Calculated properties

Compound; Case; Theory; Remark; Ge-Si distance (bond to the leaving group) [Å]; Magnitude of the imaginary frequency [cm-1]
GeH2(SiH3)-SiH3 (SiGe cluster model) + H2O at TS1 of aqueous Ge-Si bond cleavage; "4 further explicit waters, in pure water, direct path with no adduct; at this point: 2 Ge-O bonds form and Ge-Si breaks"; B3LYP-D4/C-PCM; a structure keeps a stray imaginary mode; 3.838; 77